Calculations on C$_{6}$H$_{4}$Br$_{2}$O$_{2}$Te (space group No. 7) (same cell size and shape as C$_{6}$H$_{4}$Br$_{2}$O$_{2}$Se) with rVV10 yield a calculated band gap E$_{g}$ of 1.9 eV.

Calculations on Na$_{3}$NbSe$_{2}$Te$_{2}$ (space group No. 42) with r2SCAN meta-GGA yield a calculated band gap E$_{g}$ of 1.1 eV.

With DFT (PBEsol), we obtain for CaMgHg$_{2}$Zn$_{3}$S$_{7}$ (space group No. 8) a calculated band gap E$_{g}$ of 1.3 eV.

Calculations on Cd₂Zn₃SeSTe₃ (space group Cm) (Cm-type order, 67% pairs of dissimilar atoms) with HSE06 hybrid DFT yield a calculated band gap E$_{g}$ of 1.0 eV.

With vdW-DF3-opt1, we obtain for AsNS2F6 (space group C2/m) (at 2 GPa) a calculated band gap E$_{g}$ of 2.1 eV.

With HSE06 hybrid DFT, we obtain for Hg3Zn5S6Te2 (space group P3m1) (-1% uniaxial strain along [0001]) a calculated band gap E$_{g}$ of 0.7 eV.

Calculations on TiTa$_{2}$MoO$_{6}$ (space group No. 146) with DFT (PBEsol) yield a calculated band gap E$_{g}$ of 0.0 eV.

Calculations on Ti$_{4}$SnSiC$_{2}$ (space group No. 187) (+0.5% [11$\bar{2}$0] uniaxial strain) with r2SCAN meta-GGA yield a calculated band gap E$_{g}$ of 0.0 eV.

Calculations on Au$_{5}$Zn$_{4}$Al (space group No. 123) with optB88-vdW yield a calculated band gap E$_{g}$ of 0.0 eV.

Calculations on AgSc$_{2}$CSn (space group No. 123) (same cell size and shape as MgSc$_{2}$CSn) with r2SCAN meta-GGA yield a calculated band gap E$_{g}$ of 0.0 eV.

With HSE12, we obtain for Na$_{4}$AlGa$_{3}$O$_{8}$ (space group No. 1) a calculated band gap E$_{g}$ of 5.4 eV.

With HSEsol, we obtain for Hg5ZnS2Te4 (space group P3m1) a calculated band gap E$_{g}$ of 0.0 eV.

With r2SCAN meta-GGA, we obtain for Sn$_{2}$SiSe$_{3}$S (space group No. 9) a calculated band gap E$_{g}$ of 1.6 eV.

Calculations on BiAs2Te3 (space group P-3m1) (+1.2% shear strain between [1-100] and [0001]) with sX-LDA yield a calculated band gap E$_{g}$ of 0.0 eV.

Calculations on TiNb$_{3}$S$_{4}$Se$_{4}$ (space group No. 156) (external pressure of 1.5 GPa) with rVV10 yield a calculated band gap E$_{g}$ of 0.0 eV.

Calculations on HfZr$_{5}$C$_{3}$N$_{3}$ (space group No. 8) ((001) biaxial strain, ε = -1.2%) with LAK yield a calculated band gap E$_{g}$ of 0.0 eV.